DFT results

compound, space group, case, method, remark, result
InB3Sb2As2, Amm2, -, MACE-MPA-0 (machine-learned potential), -, bulk modulus 77 GPa
InGeO3, P-31m, -, DFT (r2SCAN), -, energy of formation -1.67 eV/atom
Zr2Pd2Ag2InAl, P-4m2, -, DFT (r2SCAN), -, resistivity from phonons at 300 K (in the basal plane) 37.22 μΩ cm; resistivity from phonons at 300 K (along c) 44.58 μΩ cm; electron-phonon coupling constant λ 0.435; electrons' mean free path at 300 K 5.191 nm
LaCu2Zn2, I4/mmm, +3% biaxial (110) strain at constant perpendicular cell length, hybrid DFT (HSE06), without LO-TO splitting, top optical phonon 149 cm-1
KSr3Zn2, P4mm, -, optB88-vdW, -, volume 38.5 Å³/atom
Mn2OSe, I-42d, on the lattice of Zn2OSe, DFT (PBEsol), -, net moment 2.16 μB/atom
RbGaO2, I-42d, -, DFT (r2SCAN), -, volume 16.3 Å³/atom
Y2W2Se9, P-1, -, DFT (PBEsol), doubtful: the gap is so narrow that the bands may be inverted, hole mass (harmonic mean over directions) 0.980 m_e